DFT results

1. interstitial oxygen near the interface between amorphous HfO2 and the underlying amorphous InGaZnO4, depth 6.9 Å in a-InGaZnO4 from interface 2, q = 0: 1 In, 1 O and 1 Zn neighbours, q = -2: 1 Ga and 3 Zn neighbours: r2SCAN (remark: one site in one model; includes a wider rearrangement of the stack; the defect moves or rebonds away from this site; not converged with the cell's size; its depth differs with its charge; the same calculation in HSE06 missed its lab check) effective Hubbard correlation energy U of the defect at charge -1 -1.18 eV